First-principles data

DFT-r2SCAN gives the (110) surface of Ti3AlN [Pm-3m] (ending in half a plane of Ti over TiAlN) an outward relaxation of surface Ti atoms relative to the slab center of -0.34 angstrom.
DFT-r2SCAN predicts that the (101) surface of Hf2Au [I4/mmm] (ending in half a plane of Au over Hf) has an outward relaxation of surface Au atoms relative to the slab center of -0.14 angstrom.